Computed values

Within ωB97X-D3(BJ), gaseous CoCp(NCMe) (name: (acetonitrile)(cyclopentadienyl)cobalt) (remark: a ground state's spin is unsure) is found to have a Hirshfeld atomic charge of Co of 0.18 e, a Hirshfeld (stockholder) charge of coordinated cyclopentadienyl of -0.17 e, a stockholder charge on the acetonitrile ligand of -0.01 e, an integrated spin density on the Co atom (Hirshfeld partitioning) of 1.90, a Cp spin population (Hirshfeld) of 0.14 and a Hirshfeld group spin density on acetonitrile (MeCN) of -0.04.